First-principles data

Calculations on NH3* → NH2* + H* on Mo(110) precovered with 12.5 NH/nm² (in-plane cell area 1.12 nm²) with harmonic transition-state theory on r²SCAN+rVV10//rev-vdW-DF2 (remark: the same calculation in rev-vdW-DF2 missed its lab check on clean surfaces' barriers) yield a decadic logarithm of the forward rate coefficient in s⁻¹ at 200 °C of 3.5, a decadic logarithm of the forward rate coefficient in s⁻¹ at 300 °C of 5.2, a decadic logarithm of the forward rate coefficient in s⁻¹ at 400 °C of 6.3, a log10(k_rev/s⁻¹) at 300 °C, per site at unit coverages of 0.6 and a log10 of the reactive uptake coefficient at 300 °C, excluding site blocking by the layer of -5.7.

With harmonic transition-state theory on RPBE//rev-vdW-DF2, we obtain for the reaction CO2* → CO* + O* on Ru(0001) precovered with 5.9 CO per nm² (1.02 nm² cell) (remark: the reactant is unbound in this method, so this means little) a decadic logarithm of the forward rate coefficient in s⁻¹ at 200 °C of 11.8, a decadic logarithm of the forward rate coefficient in s⁻¹ at 300 °C of 12.1 and a decadic logarithm of the forward rate coefficient in s⁻¹ at 400 °C of 12.3.

Calculations on the recoil ejection of H from the surface of (100)-oriented Si0.5Ge0.5 (2×1 surface reconstruction, termination of 1 H/dimer atom) (T = 0 K, cell area A = 1.22 nm², E_recoil = 3.324 eV, outward and ⊥ surface, outermost H bound to 1 surface Ge, single trajectory) with r²SCAN molecular dynamics yield a force pulling the H atom back toward the surface at 2.26 fs of 2.62 eV/Å, a force pulling the H atom back toward the surface at 5.23 fs of 2.15 eV/Å, a force pulling the H atom back toward the surface at 9.63 fs of 0.71 eV/Å and a force pulling the H atom back toward the surface at 15.85 fs of 0.30 eV/Å.

With ωB97M-V//r²SCAN+rVV10, we obtain for MeOH adsorbed on bare monoclinic HfO2(-111) (molecular adsorption, coverage 0.76 nm⁻²) an adsorption energy E_ads (negative = exothermic) of -1.52 eV.

Calculations on aqueous [Pt(CH3N5)(OH)(H2O)2]⁺ (square planar, singlet, ligand bound by 1 ring N, protonated at ring N; ligand, in any protonation state: 5-aminotetrazolate) with B3LYP-D4/C-PCM with 12 explicit outer waters yield a Pt–N(ligand ring) bond length (mean) of 2.011 angstrom, an average Pt–O(hydroxide) bond length of 2.009 angstrom, an average platinum–water bond length of 2.068 angstrom, a number of solute–H···OH₂ hydrogen bonds to the outer waters of 6 and a number of H-bonds accepted from outer-shell waters of 4.

Calculations on a Zn atom (with a share of the trapped electrons; neighbours O at 1.98, 2.00 and 2.00 Å; nearest metal Ga at 2.33 Å; 4.2 Å from the defect) at interstitial H (charge -1; as a hydroxyl; nearest metals Zn at 2.3 Å, Ga at 2.3 Å, Ga at 2.5 Å, Ga at 3.2 Å and Zn at 3.3 Å) in amorphous Ga-Zn-O with Ga:Zn = 1:1 with r²SCAN (remark: such values missed their lab check; a learned potential made the glass; it may ionize in a larger cell; metals trap two of the electrons, and in HSE06 such forms are almost never as stable as charge +1; includes a lasting rearrangement of the glass) yield an electric quadrupole interaction constant C_Q(⁶⁷Zn) of -13.2 MHz and an asymmetry parameter of the nuclear quadrupole interaction of 0.76.

With r²SCAN+rVV10, we obtain for wz-Al0.67Sc0.33N with a cation-site Ga concentration of 16.7% ((0001) layer biaxially strained by +2%, one Al24Sc16Ga8N48 quasirandom cell, no configurational averaging) a crystal volume per cation-sublattice site of 23.69 Å³, a lattice parameter ratio c/a of 1.475, a mean wurtzite internal parameter u of 0.4047 and a mean in-plane stress (tensile positive) of 5.4 GPa.

With r²SCAN+rVV10, we obtain for the reaction NH3(g) → NH2* + H* (dissociative adsorption; NH2 goes to the Si atom and H to the C atom) at an atom of a step's edge and a top atom bonded to it (bare C and bare Si) on stepped 4H-SiC(0001) surface with bilayer steps, H-terminated except at the reaction site (A = 2.62 nm² per surface cell) a zero-point energy correction to the activation energy from the adsorbed state of -0.15 eV, a ZPE correction to the apparent activation barrier, measured from the separated reactants of 0.00 eV, a zero-point energy correction to the adsorption energy before reaction of 0.16 eV and a change in zero-point energy from the separated reactants to the product of 0.09 eV.

With rev-vdW-DF2//r²SCAN+rVV10, we obtain for the reaction Cl(g) → Cl(surface) on Cu(100) surface carrying 15.8 adsorbed chlorine atoms per nm², with no termination before adsorption (surface area of 1.01 nm² per cell) (remark: r2SCAN+rVV10 missed its lab check; a rebuilt layer, which a real surface needn't reach) a mean energy of reaction for building up this coverage from zero of -2.82 eV.

Calculations on a zero-bias MIM junction of FE Hf0.5Zr0.5O2(001) (Pca2_1) with Ir(110) on both sides (8 cation layers, ordered cation arrangement, fcc iridium pseudomorphic to the film, single ferroelectric domain, abrupt junctions, P relative to centrosymmetric cubic fluorite) with PBEsol on r²SCAN+rVV10 geometries (remark: the same calculation in r2SCAN+rVV10 missed its lab check; includes any change in the interface's bonding) yield a Φ_n(P away from electrode) − Φ_n(P toward electrode) of -0.09 eV.

With scalar-relativistic r²SCAN, we obtain for an isolated pair of neutral Al and Ni atoms (lowest electronic state found, relative to the separate atoms) (remark: not checked against measurements) an interatomic potential at 1.1 Å of 30.83 eV, an interatomic potential at 1.2 Å of 18.53 eV, an interatomic potential at 1.3 Å of 10.94 eV, an interatomic potential at 1.4 Å of 6.077 eV, an interatomic potential at 1.5 Å of 2.905 eV and an interatomic potential at 1.6 Å of 0.829 eV.

With rev-vdW-DF2, we obtain for the band of the symmetric N-H stretch of weakly hydrogen-bonded NH2 bonded to Si (one mode per cell) at the reacting site after the step N-H* + SiMe3Cl → N-SiMe2Cl* + CH4 on (0001)-oriented β-Si3N4 with 6.0 NH2 and 6.0 NH surface species per nm² (in-plane cell area of 1.5 nm²) (remark: such values missed their lab check in r2SCAN+rVV10; the product may have lower forms) a vibrational frequency in the harmonic approximation of 3380 cm⁻¹.

With transition-state theory on ωB97M-V//PBE0-D3(BJ), we obtain for the gas-phase reaction SiH2Me2 + HF → SiH2MeF + CH4 (remark: not checked against measurements; the barrier from the reactants' complex may be much higher) a lg(k′/s⁻¹) at 200 °C and 100 Pa coreactant partial pressure, pseudo-first-order of -12.5, a lg(k′/s⁻¹) at 300 °C and 100 Pa coreactant partial pressure, pseudo-first-order of -9.8 and a lg(k′/s⁻¹) at 400 °C and 100 Pa coreactant partial pressure, pseudo-first-order of -7.9.

Calculations on the gas-phase dissociative electron attachment e⁻ + Ge(allyl)Me3 → Ge(allyl)Me2⁻ + CH3 with ωB97M-V//ωB97X-D3(BJ) (remark: not checked against measurements) yield a thermochemical reaction threshold ΔE(0 K) of 1.98 eV.

Calculations on S in place of one Si atom 4.2 Å below the Si-terminated TaSi2(10-12) surface with rev-vdW-DF2 yield a z(S) − z(top atoms of clean surface) of -4.19 angstrom, an off-center displacement of S of 0.05 angstrom, a d_min(S–Ta) of 2.50 angstrom, a d_min(S–Si) of 2.67 angstrom, a Bader net atomic charge Q(S) of -1.00 e and a largest atomic displacement in the host lattice of 0.14 angstrom.

Calculations on an O atom (bonded to 1 Si at 1.65 Å and 2 Y at 2.25 to 2.28 Å; 1.0 Å into the amorphous Y2O3 from the interface) in a stack of all-amorphous Y2O3-on-SiO2 stack with PBEsol ΔSCF on HSE06 geometries (remark: atoms' shifts narrowly missed their lab check; one small model of the interface) yield a ΔE_B(O 1s) referenced to the average line position inside the a-Y2O3 layer of 1.48 eV, an O 1s XPS shift (initial-state part, referenced to the average peak position inside the amorphous Y2O3 film) of 0.70 eV and a final-state part of the O 1s CLS (vs. a-Y2O3 interior mean) of 0.78 eV.

Calculations on a free-standing 0.22 nm thick (0001) film of Os (P63/mmc) (1 atomic layer, 300 K, current along [11-20]) with r²SCAN (remark: not checked against measurements; the relaxation wasn't fully converged; magnetic here, unlike the bulk, perhaps spuriously; functionals differ widely on its moments; a lower magnetic state may have been missed) yield a width-normalised Sharvin conductance G_Sh/W of 9.19 G₀/nm, a conductance per unit cross-section in the ballistic limit of 3.30 ×10¹⁵ S/m², a bulk-normalized ballistic conductance per area of 2.81, a conductivity ratio σ/σ_bulk assuming equal, constant relaxation times of 3.31 and a ratio of majority-spin to total ballistic conductance of 43 %.

With LAK on r²SCAN geometries, we obtain for an In atom (neighbours O at 2.09, 2.11, 2.12, 2.17 and 2.22 Å; nearest metal In at 3.11 Å; 2.29 Å from the defect) at an O vacancy (charge +1; the missing O was bonded to 2 In and 1 Ga; nearest metals Ga at 1.8 Å, In at 2.3 Å, In at 2.4 Å, Ga at 3.2 Å and In at 3.4 Å) in reduced-density amorphous InGaZnO4 (ρ = 5.24 g cm⁻³) (remark: not checked against measurements; a learned potential made the glass; the isotropic part lacks core polarization; this form is never the stable one in HSE06) an A_iso(¹¹⁵In) of 64.0 MHz, a smallest-magnitude eigenvalue of the In-115 hyperfine matrix of 57.0 MHz, a ¹¹⁵In hyperfine coupling tensor principal component (intermediate in magnitude) of 58.0 MHz and a largest-magnitude principal value of the ¹¹⁵In hyperfine tensor of 78.0 MHz.

Calculations on adsorbed MoF4 on the Mo–Si-terminated t-MoSi2(110) surface (t = tetragonal) with detailed balance with unit sticking on RPBE//rev-vdW-DF2 (remark: the same calculation in rev-vdW-DF2 missed its lab check on binding energies) yield a base-10 logarithm of the desorption rate constant in s⁻¹ at 200 °C of -7.8, a base-10 logarithm of the desorption rate constant in s⁻¹ at 300 °C of -3.2 and a base-10 logarithm of the desorption rate constant in s⁻¹ at 400 °C of 0.1.

Calculations on the reaction Si-O + NH3 → Si-NH2 + H-O of one molecule with one Si-O bond in FSG (SiOF) with 7 at.% F (modeled as Si36F8O68) (for one representative 1.62 Å Si–O bond, attacked Si coordinated by 4 O, leaving O by 2 Si, Si–O–Si angle 142°) with PBE0-D3(BJ) on r²SCAN+rVV10 geometries (remark: barely checked against measurements; the glass is a bond-switching model; other bonds change too; probably about 0.2 eV too low, to judge by coupled cluster on molecules; includes the molecule's move from another atom, where it may react more easily) yield a transition-state energy above the molecule's lowest state beside the bond of 1.80 eV.

With r²SCAN+rVV10, we obtain for Y,Ce-codoped polar orthorhombic (Pca2_1) Hf0.5Zr0.5O2 with Y on 6.25% and Ce on 3.12% of the cation sites and compensating vacancies on 1.56% of the O sites (stress-free, one Zr15Hf14Y2CeO63 SQS, homogeneous ferroelectric reversal, oxygen shifting across the cation planes via the Pbcm phase) (remark: this method missed its lab check; real films switch at far lower fields) an ideal coercive field from the steepest point of the switching energy profile, forward of 15.6 MV/cm and an ideal coercive field from the steepest point of the switching energy profile, backward of 20.1 MV/cm.

Calculations on the decomposition of chemisorbed or physisorbed CH2OH to surface-bound HCHO and H on Co/Si-terminated CoSi2(110) with harmonic transition-state theory on RPBE//rev-vdW-DF2 yield a decadic logarithm of the forward rate coefficient in s⁻¹ at 200 °C of 10.2, a decadic logarithm of the forward rate coefficient in s⁻¹ at 300 °C of 10.7, a decadic logarithm of the forward rate coefficient in s⁻¹ at 400 °C of 11.1 and a log10(k_rev/s⁻¹) at 300 °C, per site at unit coverages of 3.7.

Calculations on SiBr2I2(ads) → SiBrI2(ads) + Br(ads) on Si-terminated NbSi2(10-12) with r²SCAN+rVV10//rev-vdW-DF2 (remark: not checked against measurements) yield a ΔE of reaction with adsorbates at infinite separation of -1.56 eV.

Calculations on the reaction Ru(acac)2(CO)2 → Ru(acac)2(CO)* + CO* (with further changes of bonds; Ru(acac)2(CO)2 = bis(acetylacetonato)dicarbonylruthenium) on bare C54-TiSi2(001) (1.57 nm² cell) with rev-vdW-DF2//r²SCAN+rVV10 (remark: not checked against measurements; other bonds change too; the slab has a lower form) yield a reaction energy from the separated reactants to the adsorbed products of -3.02 eV.